DFT results

When PtSiSb2 (space group No. 31) is calculated with r²SCAN+rVV10, the volume is 23 Å³ per atom.